* V3Cu2 in I4/mmm: PBEsol bulk resistivity × MFP, basal plane 8.220 10⁻¹⁶ Ω m², ρ × λ parallel to the c axis 16.80 10⁻¹⁶ Ω m², VRH Poisson's ratio 0.330, polycrystalline longitudinal sound velocity 6.185 km/s, aggregate shear-wave velocity V$_{S}$ 3.116 km/s, Θ$_{D}$ (elastic) 450.2 K